First-principles data

* Zr3HfS8 (space group C222, #21): DFT (r2SCAN) formation energy -1.71 eV per atom
* MoTi (space group Cmmm, #65), +0.5% uniaxial strain parallel to [010]: EAM (force field) (remark: doubtful: it relaxed to a cell whose proportions differ from the given one's by over 8%) energy relative to the unstrained cell 0.282 meV/atom, uniaxial stress, positive in tension 1.096 GPa
* Gd2SeCl4 (space group C2/c, #15): PBE+U volume 25.7 Å³ per atom
* V4TiHfH8 (space group I-4, #82), at 16 GPa: DFT (r2SCAN) density of states within about 0.4 eV of the Fermi level 0.434 states/eV per atom
* PbGa (space group R-3m, #166): PET-OMAD-S (machine-learned potential) volume 25.1 Å³ per atom
* NbTaTi2N4 (space group R3m, #160), +1.6% equibiaxial strain in (0001): DFT (PBEsol) volume 10.1 Å³ per atom
* TiNbN2 (space group Pmm2): DFT (r2SCAN) bulk modulus 295 GPa
* Ni3PtSi4 (space group Pm, #6): DFT (PBE) volume 13.0 Å³ per atom